Q: What does optB88-vdW give for an O-on-N substitution (next to 2 Ti and 4 Zr) in orthorhombic TiZrN [Cmmm, No. 65] (x_O = 25%)?
A: The density of states within about 0.4 eV of the Fermi energy is 0.575 states/eV per atom.

Q: What does vdW-DF2 give for a Cl-on-S substitution (next to 3 Mo) in hexagonal VMoS4 [P-6m2, No. 187] (1 of 16 replaced)?
A: The density of states within about 0.4 eV of the Fermi energy is 0.363 states/eV per atom, the degree of spin polarisation around E_F is -19.94 %, the net spin magnetization integrated over the cell is 2.273 μ_B and the max. atomic spin moment m_s is 0.546 μ_B.

Q: What does DFT-LDA give for a neutral vacant Se site (next to 3 Ta) in hexagonal WTaSe4 [P-6m2, No. 187] (24-atom supercell) (remark: doubtful)?
A: The density of states within about 0.4 eV of the Fermi energy is 0.335 states/eV per atom.

Task: estimate the DFT (PBEsol) result for TiMo2 [Fmmm].
Answer: density of states within about 0.4 eV of the Fermi energy 0.969 states/eV per atom

Task: estimate the DFT (PBEsol) result for a neutral As-on-Ca antisite in tetragonal Pd2CaAs2 [I4/mmm, No. 139] (25-atom supercell).
Answer: density of states within about 0.4 eV of the Fermi energy 0.404 states/eV per atom

Task: estimate the GFN1-xTB (tight binding) result for a neutral Mo-on-Nb antisite in NbMoSe4 [P-6m2] (24-atom cell).
Answer: density of states within about 0.4 eV of the Fermi energy 0.445 states/eV per atom

Task: estimate the DFT (PBE) result for orthorhombic MoHfAs2 [Imm2, No. 44].
Answer: density of states within about 0.4 eV of the Fermi energy 0.276 states/eV per atom

Task: estimate the PBE+D3(BJ) result for trigonal VSe2 [P-3m1, No. 164] ((0001) biaxial strain, ε_∥ = +1.5%).
Answer: density of states within about 0.4 eV of the Fermi energy 0.643 states/eV per atom and max. atomic spin moment m_s 0.587 μ_B

Q: What does DFT (r2SCAN) give for a Se-on-Sb substitution (site 2 of 2) in trigonal Ga3AsSb2 [P3m1, No. 156] (1 of 8 replaced)?
A: The density of states within about 0.4 eV of the Fermi energy is 0.122 states/eV per atom.

Q: What does r²SCAN+rVV10 give for a Fe-on-Cu substitution in tetragonal Al7CuLa2 [P4mm, No. 99] (1 of 4 replaced)?
A: The density of states within about 0.4 eV of the Fermi energy is 0.346 states/eV per atom.

Task: estimate the DFT (PBEsol) result for SnSb2S2Te2 [R-3m] (remark: doubtful: the average over energy may be far from the value at the Fermi level itself, and can even change the other way).
Answer: density of states within about 0.4 eV of the Fermi energy 0.337 states/eV per atom

Task: estimate the DFT (r2SCAN) result for Li3AgAuF5 [Imm2] (remark: doubtful).
Answer: density of states within about 0.4 eV of the Fermi energy 0.147 states/eV per atom

Q: What does DFT (PBE) give for rhombohedral Si4Ge3C [R3m, No. 160] ((111) biaxial strain, ε_∥ = +3%)?
A: The density of states within about 0.4 eV of the Fermi energy is 0.097 states/eV per atom.

Task: estimate the revPBE result for orthorhombic Ni4La2SiGe3 [Amm2, No. 38] (remark: doubtful).
Answer: density of states within about 0.4 eV of the Fermi energy 0.736 states/eV per atom

Task: estimate the DFT (PBEsol) result for a neutral vacant N site (next to 2 Mo and 4 W) in orthorhombic MoWN2 [Pmc21, No. 26] (32-atom supercell).
Answer: density of states within about 0.4 eV of the Fermi energy 0.418 states/eV per atom

Task: estimate the PBE+D3(BJ) result for monoclinic TiHf3Te8 [P2/m, No. 10] (remark: doubtful: the average over energy may be far from the value at the Fermi level itself, and can even change the other way).
Answer: density of states within about 0.4 eV of the Fermi energy 0.334 states/eV per atom

Task: estimate the optB86b-vdW result for rhombohedral Cd2SSe [R-3m, No. 166] (remark: doubtful).
Answer: density of states within about 0.4 eV of the Fermi energy 0.140 states/eV per atom

Task: estimate the PW91 result for rhombohedral GaInLi3 [R3m, No. 160].
Answer: density of states within about 0.4 eV of the Fermi energy 0.195 states/eV per atom

Task: estimate the PBE+D3(BJ) result for Sb substituting for Sn in ZrSnSe4 [P2/m] (under -3% of biaxial strain in the (100) plane ({0001} on the underlying hexagonal axes), 1 in 4).
Answer: density of states within about 0.4 eV of the Fermi energy 0.225 states/eV per atom

Task: estimate the WC result for Hf on a lattice site (11-fold site) in omega-phase Ti (x_Hf = 11.1%).
Answer: density of states within about 0.4 eV of the Fermi energy 1.152 states/eV per atom

Task: estimate the PBE+U result for rhombohedral GaAlTi2O6 [R3, No. 146].
Answer: density of states within about 0.4 eV of the Fermi energy 0.490 states/eV per atom, degree of spin polarisation around E_F 99.99 % and max. atomic spin moment m_s 0.936 μ_B

Task: estimate the DFT (PBEsol) result for Ni substituting for Co in TaNbCo4 [F-43m] (1 in 16).
Answer: density of states within about 0.4 eV of the Fermi energy 1.439 states/eV per atom, degree of spin polarisation around E_F -1.07 % and max. atomic spin moment m_s 0.043 μ_B

Q: What does optB86b-vdW give for a Ga-on-Si substitution in tetragonal AlNaSi [P4/nmm, No. 129] (1 of 8 replaced)?
A: The density of states within about 0.4 eV of the Fermi energy is 0.185 states/eV per atom.

Q: What does WC give for Ti3MoRuCo [P4mm] (under +0.5% of biaxial strain in the (001) plane)?
A: The density of states within about 0.4 eV of the Fermi energy is 0.804 states/eV per atom, the degree of spin polarisation around E_F is -0.12 % and the max. atomic spin moment m_s is 0.443 μ_B.

Task: estimate the DFT (PBE) result for rhombohedral Pd2CoRuSi8 [R-3m, No. 166].
Answer: density of states within about 0.4 eV of the Fermi energy 0.297 states/eV per atom

Q: What does DFT (PBE) give for V substituting for Cr in CrB4 [Immm] (16.7% V)?
A: The density of states within about 0.4 eV of the Fermi energy is 0.171 states/eV per atom.

Task: estimate the DFT (PBE) result for monoclinic Si5C3SnGe [Cm, No. 8].
Answer: density of states within about 0.4 eV of the Fermi energy 0.196 states/eV per atom

Task: estimate the DFT (PBE) result for a neutral H interstitial in In3Cu5O4 [P2] (24-atom cell).
Answer: density of states within about 0.4 eV of the Fermi energy 0.141 states/eV per atom

Task: estimate the DFT (r2SCAN) result for a neutral H interstitial defect in face-centered cubic Ir (36-atom supercell).
Answer: density of states within about 0.4 eV of the Fermi energy 0.911 states/eV per atom

Task: estimate the DFT (PBEsol) result for tetragonal CdSnMg2Se4 [P4/mmm, No. 123].
Answer: density of states within about 0.4 eV of the Fermi energy 0.089 states/eV per atom

Task: estimate the DFT (PBEsol) result for a neutral Cu interstitial defect in hexagonal WSiC2 [P63mc, No. 186] (32-atom supercell).
Answer: density of states within about 0.4 eV of the Fermi energy 0.365 states/eV per atom

Q: What does PBE+D3 give for a Ge-on-Al substitution (site 1 of 2) in triclinic Al4Li9 [P-1, No. 2] (1 of 8 replaced)?
A: The density of states within about 0.4 eV of the Fermi energy is 0.235 states/eV per atom.